First-principles data

We ran HSE06 on Ruddlesden-Popper Hf₂O₇Sr₃ (Cmc2₁) and found that its theoretical E_g is 5.84 eV.